Computed values

rhombohedral Ca2BiS [R-3m] by HSE06 -> calculated E_g 0.00 eV
rhombohedral CaS2O6 [R3] by rVV10 -> formation energy -1.79 eV/atom
MgCdZnTe3 [Imm2], (010) surface, 4.5 Å film by r2SCAN+rVV10 -> calculated lowest direct bandgap 2.583 eV
(10-10) hexagonal Sc3PdAl3Si2 surface [P-62m], 22.8 Å slab by PBEsol -> E_vac − E_F 3.35 eV
rhombohedral Ni3Au3Te8 [R-3m] by r2SCAN -> lattice parameter along the a axis 7.826 Å, lattice constant c 19.85 Å
tetragonal Zn3Ga2Ge3N8 [P-4], arsenic-on-nitrogen substitution (next to 1 Ga, 2 Ge and 1 Zn), 1 in every 16 substituted by r2SCAN -> lattice parameter along the a axis 4.613 Å, lattice constant c 8.968 Å, mean dopant-site bond length (CN = 4) 2.267 Å, relative variation of the volume per atom 4.879 %
(101) tetragonal La2Cu2Ga surface [P4/mbm], 7.0 Å slab by N12 -> calculated E_g 0.00 eV
(001) tetragonal IrCo surface [I41/amd], 3.7 Å slab by PBEsol (remark: doubtful) -> net spin moment 0.72 μB/atom
(11-20) hexagonal KLiS surface [P63/mmc], 6.2 Å slab by PBEsol -> ionization potential (IP) 4.26 eV
(010) monoclinic Ag2GeTe3 surface [Cc], 20.0 Å slab by r2SCAN -> ionization potential (IP) 5.06 eV
rhombohedral Mn2Co4AlGe [R-3m], magnesium-on-manganese substitution, 1 in every 8 substituted by r2SCAN -> density of states within about 0.4 eV of the Fermi energy 0.578 states/eV per atom, spin polarisation of the electronic states near the Fermi level 29.44 %, total spin magnetic moment of the cell 32.01 Bohr magnetons, maximum local spin moment 3.107 Bohr magnetons
tetragonal In5Ga3Te8 [I4/mmm], neutral indium antisite on the tellurium site (next to 1 Ga and 5 In), 32-atom supercell, referenced to the pure elements by OFR2 (remark: doubtful: it includes the strain energy of another functional's geometry) -> formation enthalpy 0.94 eV
(100) tetragonal TaNb2Ge2 surface [P4/mbm], 10.2 Å slab by HSE06 -> calculated E_g 0.00 eV
orthorhombic PdCuSn4 [Fmmm] by BEEF-vdW -> density of states within about 0.4 eV of the Fermi energy 0.423 states/eV per atom
Sn4Ge3Si5 [P3m1] by r2SCAN -> calculated gap between the highest occupied and lowest unoccupied levels 0.000 eV
(110) cubic LiCl surface [F-43m], 11.5 Å slab by MACE-MPA-0 (machine-learned potential) -> surface energy per unit area 0.22 J m-2
rhombohedral RhPt3Al4 [R3], neutral rhodium monovacancy, 32-atom supercell, referenced to the pure elements by PBEsol -> formation enthalpy 1.73 eV
monoclinic Sr3Ca3Sn10 [C2] by PBEsol -> formation energy -0.60 eV/atom
hexagonal Mo2Ir3Rh3 [P-6m2], copper-on-iridium substitution, 1 in every 9 substituted by PBEsol -> substitutional energy 1.06 eV
In4GaP4As [Imm2], (100) surface, 6.2 Å film by HSE06 -> ionization potential (IP) 5.43 eV
CaNiN [P42/mmc], Co substituting for Ni, 1 in 8 by r2SCAN -> lattice parameter along the a axis 3.531 Å, lattice constant c 7.027 Å, mean dopant-site bond length (CN = 2) 1.750 Å, relative variation of the volume per atom 0.237 %
(010) orthorhombic Nb2IrPdSi2 surface [Pmc21], 22.0 Å slab by HSE06 -> density of states within about 0.2 eV of the Fermi energy 0.457 states/eV per atom
Co2Ge, (100) thin film, ~7 Å thick, outermost Co replaced by Pt by PBEsol -> density of states within about 0.2 eV of the Fermi energy 1.153 states/eV per atom, spin polarisation of the electronic states near the Fermi level -58.27 %, maximum local spin moment 1.402 Bohr magnetons
Zr5Te6 [P-3m1], Hf substituting for Zr (site 4 of 4), 1 in 15 by SOGGA -> substitutional energy 0.43 eV
tetragonal In2PAs [P4/mmm], germanium-on-arsenic substitution, 1 in every 8 substituted by r2SCAN+SOC -> density of states within about 0.4 eV of the Fermi energy 0.477 states/eV per atom
tetragonal BaRuRhP2 [I-4m2], neutral boron interstitial, 25-atom supercell by SOGGA -> density of states within about 0.4 eV of the Fermi energy 0.338 states/eV per atom
cubic RhCoZnAl [F-43m], neutral zinc antisite on the cobalt site, 32-atom supercell by OFR2 -> density of states within about 0.4 eV of the Fermi energy 0.406 states/eV per atom
orthorhombic CoCu6Al [Pmmm] by r2SCAN -> lattice parameter along the a axis 3.615 Å, b 3.631 Å, lattice constant c 7.168 Å
tetragonal Pt3Al [P4/mbm], sodium-on-aluminum substitution, 1 in every 8 substituted by r2SCAN+SOC (remark: doubtful: it includes the strain energy of another functional's geometry) -> substitutional energy 2.70 eV
(100) tetragonal ScNbSi surface [I4/mmm], 7.7 Å slab by mBEEF (remark: doubtful: it includes the strain energy of another functional's geometry) -> surface energy per unit area 1.93 J m-2
monoclinic MgSc2CSb [P2/m], silicon-on-carbon substitution, 1 in every 6 substituted by HSE06 -> density of states within about 0.4 eV of the Fermi energy 0.364 states/eV per atom
hexagonal MgRh6SiAs3 [P-6m2], neutral silicon antisite on the arsenic site, 33-atom supercell by AM05 -> density of states within about 0.4 eV of the Fermi energy 0.455 states/eV per atom